First-principles data

α-cristobalite SiO2(101) with 4.9 single silanols per nm², band of the bend of OH bonded to Si (mixed with the motion of the slab's own bonds; the lower in wavenumber of 2 such; one mode per cell) at the reacting site after the step O-H* + SiH2I2 → O-SiH2I* + HI, 1.6 nm² cell
functional: r2SCAN+rVV10
remark: the product may have lower forms; less sure, as it couples to atoms that were held
share of the named motion in the band: 58 %